Computed values

DFT (PBEsol) predicts that a (110) surface slab of Ru3Ir2NiAl2 (≈8-Å-thick layer with the outermost Al substituted by Ga, indices in the ordered crystal's lattice basis) has a work function φ of 5.10 eV. DFT (PBEsol) predicts that a (100) surface slab of silver nickel oxide (~10 Å thick, indexed on the ordered crystal's axes) has a work function φ of 5.29 eV. DFT (PBEsol) predicts that the (010) surface of Y6P5As (space group C2/m) (6.0 Å film) has a work function φ of 3.79 eV. hybrid DFT (HSE06) gives a (010) slab of TaRh2 (space group #63) (11.9 Å thin film) a work function φ of 4.60 eV.